Q: What does BEEF-vdW give for Ga₆AsP₂Sb₃ (C2/m) (in the In₆AsP₂Sb₃ lattice)?
A: The density of states within about 0.4 eV of the Fermi energy is 0.480 states/eV per atom.

Q: What does DFT-PBEsol give for Sc₆Bi₂SbS₃ (C2/m)?
A: The density of states within about 0.4 eV of the Fermi energy is 0.537 states/eV per atom.

Q: What does DFT-HSE06 give for Pd₄Cu (Fmmm)?
A: The density of states within about 0.4 eV of the Fermi energy is 0.807 states/eV per atom.

Q: What does rev-vdW-DF2 give for Hf6TaNbAl4 (C2/m)?
A: The density of states within about 0.4 eV of the Fermi energy is 0.797 states/eV per atom.